[r2SCAN] fluorite hafnium oxide: static dielectric constant ε0 = 35 [experiment: static permittivity 22 (single crystal, 298 K, stabilized with 15% yttria)]
[HSE06] α-bismuth ferrite: static dielectric constant ε0 = 37 [experiment: static permittivity 30 (298 K, at 1 MHz)]
[r2SCAN] beta-TaON in P21/c: static dielectric constant ε0 = 25
[r²SCAN+U, with HSE06's ε∞] β-VTeO4 in P21/c: static dielectric constant ε0 = 11
[r²SCAN+U, with HSE06's ε∞] Ca2CuO3 in Immm: static dielectric constant ε0 = 13
[r²SCANh] LaPaSe₄ in R3̄m, #166: static dielectric constant ε0 = 20
[r2SCAN] ZrSn₂O₆ in P4₂/mnm, #136: static dielectric constant ε0 = 16
[r²SCAN, with HSE06's ε∞] Gd₃AsO₇ in Pnma, #62: static dielectric constant ε0 = 20